Calculated properties

crystal  space group  system  theory  remark  result
w-AlN  -  N antisite on the Al site, charge -2, spin 1, about Cs symmetry, nucleus: N with 1 N at 1.33 Å and 3 Al at 1.92 to 1.93 Å, 1.33 Å from the atom with the most spin  r2SCAN on HSE06 geometries  -  quadrupole coupling eQVzz/h of ¹⁴N 2.17 MHz; net spin on the atom (in its Voronoi cell) 0.300 electrons
beta-Si3N4  P63/m  Pt on Si's site, charge +1, spin 1/2, about Cs symmetry, nucleus: N with 2 Si at 1.72 to 1.74 Å and 1 Pt at 1.96 Å, 1.96 Å from the atom with the most spin, mean of 2 alike  r2SCAN on HSE06 geometries  -  quadrupole coupling eQVzz/h of ¹⁴N 3.57 MHz; net spin on the atom (in its Voronoi cell) 0.134 electrons
monoclinic HfO2  P21/c  interstitial N, charge 0, spin 1/2, about C1 symmetry, nucleus: N with 1 O at 1.39 Å and 3 Hf at 2.19 to 2.77 Å, part of the defect and with the most spin  r2SCAN on HSE06 geometries  -  quadrupole coupling eQVzz/h of ¹⁴N -6.20 MHz; net spin on the atom (in its Voronoi cell) 0.696 electrons
sinoite (Si$_{2}$N$_{2}$O)  -  O vacancy, charge -1, spin 1/2, about C1 symmetry, nucleus: N with 3 Si at 1.72 to 1.79 Å, 1.79 Å from the atom with the most spin  r2SCAN on HSE06 geometries  -  quadrupole coupling eQVzz/h of ¹⁴N -2.16 MHz; net spin on the atom (in its Voronoi cell) 0.029 electrons
cubic BN  -  N vacancy, charge 0, spin 1/2, about D2d symmetry, nucleus: N with 4 B at 1.56 Å, 2.9 Å from the atom with the most spin, mean of 2 alike  r2SCAN on HSE06 geometries  -  quadrupole coupling eQVzz/h of ¹⁴N -0.10 MHz; net spin on the atom (in its Voronoi cell) 0.000 electrons
wurtzite GaN  No. 186  Ga antisite on the N site, charge +2, spin 1, about C3v symmetry, nucleus: N with 4 Ga at 1.92 to 1.95 Å, 6.41 Å from the atom with the most spin, mean of 6 alike  DD-PBE0 on HSE06 geometries  the sign means little, as η is near 1  quadrupole coupling eQVzz/h of ¹⁴N -0.16 MHz
α-quartz SiO$_{2}$  -  Ga dopant on a Si site neighboring a N dopant on an O site, charge 0, spin 1, about C1 symmetry, nucleus: N with 1 Si at 1.77 Å and 1 Ga at 2.00 Å, part of the defect and with the most spin  r2SCAN on HSE06 geometries  -  quadrupole coupling eQVzz/h of ¹⁴N -4.85 MHz; net spin on the atom (in its Voronoi cell) 1.783 electrons
α-Al$_{2}$O$_{3}$  No. 167  N dopant on an O site neighboring a N dopant on an O site, charge +2, spin 1, about C1 symmetry, nucleus: N with 1 N at 1.28 Å and 3 Al at 1.94 to 2.25 Å, part of the defect and with the most spin  r2SCAN on HSE06 geometries  -  quadrupole coupling eQVzz/h of ¹⁴N -1.67 MHz; net spin on the atom (in its Voronoi cell) 0.793 electrons
rutile GeO$_{2}$  No. 136  N dopant on an O site, charge 0, spin 1/2, about C2v symmetry, nucleus: N with 3 Ge at 1.91 to 1.93 Å, part of the defect and with the most spin  r2SCAN on HSE06 geometries  -  quadrupole coupling eQVzz/h of ¹⁴N 3.69 MHz; net spin on the atom (in its Voronoi cell) 0.879 electrons
Si-I  -  C on a lattice site neighboring N on a lattice site, charge 0, spin 1/2, about C3v symmetry, nucleus: N with 3 Si at 1.83 Å, part of the defect, 3.56 Å from the atom with the most spin  PBEsol on HSE06 geometries  sensitive to the k-mesh  quadrupole coupling eQVzz/h of ¹⁴N -2.96 MHz; net spin on the atom (in its Voronoi cell) 0.010 electrons
wurtzite ZnO  -  N dopant on an O site, charge 0, spin 1/2, about Cs symmetry, nucleus: N with 4 Zn at 1.96 to 2.01 Å, part of the defect and with the most spin  r2SCAN on HSE06 geometries  its structure isn't quite that of the measured centre  quadrupole coupling eQVzz/h of ¹⁴N 4.68 MHz; net spin on the atom (in its Voronoi cell) 0.602 electrons
monoclinic Ga$_{2}$O$_{3}$  -  C dopant on an O site neighboring a N dopant on an O site, charge 0, spin 1/2, on the O site with 3 Ga at a mean 1.87 Å and the O site with 3 Ga at a mean 1.87 Å, about Cs symmetry, nucleus: N with 1 C at 1.43 Å and 3 Ga at 1.97 to 2.06 Å, part of the defect, 1.43 Å from the atom with the most spin  DD-PBE0 on HSE06 geometries  this charge is never the stable one; the sign means little, as η is near 1  quadrupole coupling eQVzz/h of ¹⁴N -1.90 MHz
periclase (MgO)  -  N dopant on an O site, charge 0, spin 1/2, about D3d symmetry, nucleus: N with 6 Mg at 2.13 to 2.14 Å, part of the defect and with the most spin  r2SCAN on HSE06 geometries  -  quadrupole coupling eQVzz/h of ¹⁴N 6.71 MHz; net spin on the atom (in its Voronoi cell) 0.767 electrons